Calculated properties

Cu2InGaO4 in P-3m1, external pressure of 6 GPa by DFT-HSE06 → calculated Eg^dir 3.191 eV
Hf2Sn2S5Se3 in Pm by HSEsol → calculated Eg^dir 1.274 eV
InAlO3 in R-3c by HSE06@PBE → calculated Eg^dir 3.480 eV
Bi3SbTe6, isolated sheet, uniaxially strained by +2% along a shortest lattice vector by SCAN → calculated Eg^dir 1.137 eV
Ge2SnMgO4 in P4mm, at 6 GPa by rVV10 → calculated Eg^dir 2.023 eV
Hg11Ga4P4Cl16 in C2/m by DFT-PBEsol → calculated Eg^dir 2.596 eV
MgCdZn2Te4 in Pm, (001) biaxial strain, ε = -2.25% by DFT-HSE06 → calculated Eg^dir 1.976 eV
Ge3SnO8 in P2/m by DFT-PBEsol → calculated Eg^dir 1.173 eV
GaAl2PAs2 in P3m1, external pressure of 0.5 GPa by GW (G₀W₀@PBE) → calculated Eg^dir 2.076 eV
Hf3ZrO8 in Amm2, -1% axial strain in the [001] direction by HSE06@PBE → calculated Eg^dir 6.461 eV
SrMg2N2 in P-3m1, (0001) biaxial strain, ε = -3.6% by PBE0 → calculated Eg^dir 3.523 eV
PbO, sheet, +0.5% uniaxial strain along a shortest lattice vector by DFT-PBEsol → calculated Eg^dir 2.894 eV